Calculated properties

GeCl4 on Ir(111) bearing a (2×2) quarter layer of O at fcc sites, molecular adsorption, coverage 0.98 nm⁻² by r2SCAN+rVV10 (remark: at best metastable, as a reacted form is lower in r2SCAN+rVV10) → net charge of the adsorbed species by Bader partitioning 0.08 e, ΔΦ 0.34 eV
XeF2 on 4H-polytype SiC(0001) whose top Si atoms each carry one OH, molecular adsorption, coverage 1.02 nm⁻² by r2SCAN+rVV10 (remark: an idealized termination) → net charge of the adsorbed species by Bader partitioning 0.00 e, adsorbate-induced shift of the vacuum level -0.04 eV
ZnEt2 adsorbed on bare hexagonal La2O3(0001), molecular adsorption, coverage 0.83 nm⁻² by r2SCAN+rVV10 → net charge of the adsorbed species by Bader partitioning -0.09 e, adsorbate-induced shift of the vacuum level 0.23 eV
atomic O adsorbed on Al-terminated θ-CuAl2(001) precovered with 10.9 O per nm², simulation cell of 1.46 nm² in the surface plane by rev-vdW-DF2 (remark: the surface itself rearranges; the layer rearranges into a higher form than its reference, and a lower one may exist; the layer has a lower arrangement that the search missed; may include a further rebuilding of the surface) → net charge of the adsorbed species by Bader analysis -1.71 e, Δφ on adsorption -0.12 eV, highest harmonic vibrational frequency of the adsorbate 656 cm-1
SiCl3I/C54-TiSi2(111) (Si-terminated, Si precoverage 8.8 nm⁻²), simulation cell of 1.36 nm² in the surface plane by rev-vdW-DF2 → net charge of the adsorbed species by Bader analysis -0.04 e, Δφ on adsorption -0.04 eV, highest harmonic vibrational frequency of the adsorbate 575 cm-1
adsorbed MoCl2 on Mo(111) by rev-vdW-DF2 (remark: some starts fell apart, so it may be short-lived) → net charge of the adsorbed species by Bader analysis -0.78 e, ΔWF on adsorption, 1.2 nm² per adsorbate 0.42 eV, highest harmonic vibrational frequency of the adsorbate 288 cm-1
GeCl4 adsorbed on α-quartz SiO2(0001) with 9.7 geminal silanols per nm², coverage 0.70 per nm², intact by r2SCAN+rVV10 → net charge of the adsorbed species by Bader partitioning 0.01 e, adsorbate-induced shift of the vacuum level 0.02 eV
SiMe3(OMe) adsorbed on bare Si(100), with buckled dimers (p(2×2)), molecular adsorption, coverage 0.85 nm⁻² by r2SCAN+rVV10 (remark: at best metastable, as a reacted form is lower in r2SCAN+rVV10) → net charge of the adsorbed species by Bader partitioning -0.10 e, adsorbate-induced shift of the vacuum level -1.29 eV
W(CO)6 adsorbed on fluorinated wurtzite ZnO(10-10), with 11.9 F per nm², coverage 0.75 per nm², intact by r2SCAN+rVV10 (remark: the surface is metastable, as it has a lower form) → net charge of the adsorbed species by Bader partitioning 0.01 e, adsorbate-induced shift of the vacuum level -0.33 eV
adsorbed CHCHCHCHCH on Ru(0001) by rev-vdW-DF2 → net charge of the adsorbed species by Bader analysis -0.82 e, ΔWF on adsorption, 1.02 nm² per adsorbate -0.85 eV, highest harmonic vibrational frequency of the adsorbate 3063 cm-1
GeH4 adsorbate on TiN(111) capped with a saturated NH layer in place of the next N layer, molecular adsorption, coverage 1.08 nm⁻² by r2SCAN+rVV10 (remark: an idealized termination) → net charge of the adsorbed species by Bader partitioning 0.00 e, ΔΦ 0.04 eV
Hf(NMe2)4 adsorbed on bare amorphous InGaZnO4, coverage 0.86 per nm², intact by r2SCAN+rVV10 (remark: partly dissociated, with a bond stretched by over 18%; one small patch, and a learned potential made the glass) → net charge of the adsorbed species by Bader partitioning 0.31 e, adsorbate-induced shift of the vacuum level -1.49 eV
HfBr4 adsorbed at the bare (110) facet of RuO2, molecular adsorption, coverage 0.85 nm⁻² by r2SCAN+rVV10 (remark: partly dissociated, with a bond stretched by over 18%; the slab's magnetism is unchecked; the slab's magnetism is probably much exaggerated; at best metastable, as a reacted form is lower in r2SCAN+rVV10) → net charge of the adsorbed species by Bader partitioning 0.32 e, ΔΦ 1.20 eV, size of the Hirshfeld-partitioned spin moment on the adsorbed species 0.05 μ_B
In(acac)3 adsorbed on bare β-Ga2O3(010), molecular adsorption, coverage 0.49 nm⁻² by r2SCAN+rVV10 (remark: partly dissociated, with a bond stretched by over 18%; the surface is metastable, as it has a lower form) → net charge of the adsorbed species by Bader partitioning 0.08 e, adsorbate-induced shift of the vacuum level -1.42 eV
BN adsorbed on Al-terminated γ-TiAl(110) by rev-vdW-DF2 → net charge of the adsorbed species by Bader analysis -2.58 e, ΔWF on adsorption, 1.37 nm² per adsorbate 0.00 eV, highest harmonic vibrational frequency of the adsorbate 1160 cm-1
VO(OiPr)3 adsorbed on bare Cu(111), molecular adsorption, coverage 0.67 nm⁻² by r2SCAN+rVV10 → net charge of the adsorbed species by Bader partitioning -0.15 e, ΔΦ -1.06 eV
HCl adsorbed on the clean Al(111) surface, molecular adsorption, coverage 0.91 nm⁻² by r2SCAN+rVV10 (remark: at best metastable, as a reacted form is lower in r2SCAN+rVV10; some Bader basins are ill defined) → net charge of the adsorbed species by Bader partitioning -0.08 e
HF adsorbed on α-Al2O3(1-102) fluorinated to 8.2 terminal (μ1) F and 8.2 bridging F per nm², molecular adsorption, coverage 0.82 nm⁻² by r2SCAN+rVV10 (remark: partly dissociated, with a bond stretched by over 18%; the surface is metastable, as it has a lower form; a bond of the surface opens) → net charge of the adsorbed species by Bader partitioning -0.05 e, adsorbate-induced shift of the vacuum level -1.21 eV
Al(N(CH3)3) adsorbed on Rh(111) precovered with 11.9 AlF per nm², simulation cell of 1.01 nm² in the surface plane by rev-vdW-DF2 (remark: the layer rearranges into a higher form than its reference, and a lower one may exist; the search may have missed a lower arrangement of the layer) → net charge of the adsorbed species by Bader analysis 1.16 e, Δφ on adsorption -0.52 eV, highest harmonic vibrational frequency of the adsorbate 3114 cm-1
P2 on Ni/Si-terminated NiSi(111) by rev-vdW-DF2 → net charge of the adsorbed species by Bader analysis -1.27 e, ΔWF on adsorption, 1.16 nm² per adsorbate 0.17 eV, highest harmonic vibrational frequency of the adsorbate 369 cm-1
SiH3 adsorbed on δ-Ni2Si(100) (b < a < c setting) with Ni termination by rev-vdW-DF2 → net charge of the adsorbed species by Bader analysis 0.13 e, ΔWF on adsorption, 1.05 nm² per adsorbate -0.06 eV, highest harmonic vibrational frequency of the adsorbate 2159 cm-1
pyridine adsorbed on the clean Ni(111) surface, molecular adsorption, coverage 1.20 nm⁻² by r2SCAN+rVV10 → net charge of the adsorbed species by Bader partitioning -0.53 e, ΔΦ -0.92 eV, size of the Hirshfeld-partitioned spin moment on the adsorbed species 0.20 μ_B
AlH(CH3)2Cl on Al/Co-terminated CoAl(110) by rev-vdW-DF2 (remark: some starts fell apart, so it may be short-lived) → net charge of the adsorbed species by Bader analysis -0.49 e, ΔWF on adsorption, 0.91 nm² per adsorbate 0.12 eV, highest harmonic vibrational frequency of the adsorbate 2991 cm-1
COS adsorbed on hydroxylated monoclinic HfO2(-111) with 2.3 × 10¹⁴ terminal and 2.3 × 10¹⁴ bridging OH per cm², molecular adsorption, coverage 0.76 nm⁻² by r2SCAN+rVV10 (remark: at best metastable, as a reacted form is lower in r2SCAN+rVV10) → net charge of the adsorbed species by Bader partitioning -0.13 e, adsorbate-induced shift of the vacuum level 0.42 eV
N2H4 on clean Ge(100)-p(2×2) with buckled dimers, molecular adsorption, coverage 0.78 nm⁻² by r2SCAN+rVV10 → net charge of the adsorbed species by Bader partitioning 0.14 e, adsorbate-induced shift of the vacuum level -0.47 eV
adsorption structure of H2O on bare, non-hydroxylated m-ZrO2(001), molecular adsorption, coverage 0.93 nm⁻² by r2SCAN+rVV10 (remark: the surface is metastable, as it has a lower form; at best metastable, as a reacted form is lower in r2SCAN+rVV10) → net charge of the adsorbed species by Bader partitioning 0.02 e, adsorbate-induced shift of the vacuum level -0.48 eV
Si2 adspecies on the Si termination of tetragonal WSi2(112) by rev-vdW-DF2 (remark: the surface itself rearranges) → net charge of the adsorbed species by Bader analysis 0.20 e, ΔWF on adsorption, 1.24 nm² per adsorbate 0.15 eV, highest harmonic vibrational frequency of the adsorbate 360 cm-1
SiHCl3 adsorbed on β-Si3N4(0001) with 6.0 F and 6.0 NH per nm², coverage 0.67 per nm², intact by r2SCAN+rVV10 → net charge of the adsorbed species by Bader partitioning 0.02 e, adsorbate-induced shift of the vacuum level 0.22 eV
Hf(HI)N on Hf/N-terminated HfN(100) by rev-vdW-DF2 (remark: the program warned about an electronic state; some starts fell apart, so it may be short-lived) → net charge of the adsorbed species by Bader analysis -0.57 e, ΔWF on adsorption, 1.03 nm² per adsorbate 0.91 eV, highest harmonic vibrational frequency of the adsorbate 1247 cm-1
SiMe3(NMe2) adsorbed on a free monolayer of h-BN, coverage 0.74 per nm², intact by r2SCAN+rVV10 → net charge of the adsorbed species by Bader partitioning 0.00 e, adsorbate-induced shift of the vacuum level -0.09 eV
TaHCp2(NH) adsorbed on N-terminated ε-TaN(10-11) by rev-vdW-DF2 → net charge of the adsorbed species by Bader analysis -1.50 e, ΔWF on adsorption, 1.96 nm² per adsorbate -0.61 eV, highest harmonic vibrational frequency of the adsorbate 3264 cm-1
AlMe2Cl adsorbed on fluorinated bixbyite In2O3(111), with 3.4 bridging F per nm², molecular adsorption, coverage 0.56 nm⁻² by r2SCAN+rVV10 (remark: at best metastable, as a reacted form is lower in r2SCAN+rVV10) → net charge of the adsorbed species by Bader partitioning 0.15 e, adsorbate-induced shift of the vacuum level 0.13 eV